Calculated properties

* B-type Y2O3, substitutional tantalum impurity at the yttrium site (site 2 of 3), 1 in 18: PBEsol (remark: doubtful) largest spin moment on one atom 0.595 μB